According to r2SCAN+rVV10, C8H7BaNO5 in P-1 has a hole mass (at 11° from [011]) of 14 m_e, a hole mass (at 25° from [11−1]) of 31 m_e and a hole mass (at 8° from [1−11]) of 46 m_e.
At the r2SCAN+rVV10 level, C2H6CuISe in P21/c shows a hole mass (at 2° from c) of 1.8 m_e, a hole mass (at 2° from the normal to the bc plane) of 3.0 m_e and a hole mass (along b) of 8.6 m_e.
At the r2SCAN+rVV10 level, C22H17As in P21 shows a hole mass (at 9° from [101]) of 8.9 m_e and a hole mass (along b) of 33 m_e.
At the r2SCAN+rVV10 level, potassium yttrium neptunium telluride (K2YNpTe4) in P2/m shows a hole mass (at 8° from a) of 1.0 m_e, a hole mass (along b) of 2.4 m_e and a hole mass (at 8° from the normal to the ab plane) of 4.8 m_e.
At the r2SCAN level, AgCrZrS4 in Imma shows a hole mass (along a) of 0.90 m_e, a hole mass (along c) of 1.0 m_e and a hole mass (along b) of 1.1 m_e.
At the r2SCAN+rVV10 level, rubidium lanthanum uranium telluride (Rb3La2UTe6) in C2/m shows a hole mass (along a) of 15 m_e and a hole mass (along b) of 15 m_e.
According to r2SCAN, CsPmSe2O8 in P-3 has a hole mass (in the ab plane) of 6.6 m_e and a hole mass (along c) of 8.9 m_e.
At the r2SCAN+rVV10 level, C12H12CuN10O2 in P21/c shows a hole mass (along b) of 21 m_e and a hole mass (at 7° from a) of 33 m_e.
At the r2SCAN+rVV10 level, Rb4GeS4 in P42/nmc shows a hole mass (in the ab plane) of 7.1 m_e and a hole mass (along c) of 13 m_e.
When ZnS (phase not stated) is measured, the hole mass is 1.4 m_e (along c). When ZnS (wurtzite, P63mc) is measured, the hole mass is 0.49 m_e (in the basal plane, 298 K). At the r2SCAN level, ZnS in P3m1 shows a hole mass (in the ab plane) of 1.0 m_e and a hole mass (along c) of 1.7 m_e.
According to r2SCAN, Rb3Nb(O2)4 in I-42m has a hole mass (in the ab plane) of 4.7 m_e.
At the r2SCAN level, zircon-type erbium phosphate shows a hole mass (in the ab plane) of 2.3 m_e and a hole mass (along c) of 8.1 m_e.